Crystal & Space group & Method & D(E) averaged from about 0.4 eV below to about 0.4 eV above E_F [states/eV per atom] \\
\hline
PtTa8 & I4/mmm, no. 139 & GGA-PBEsol & 0.824 \\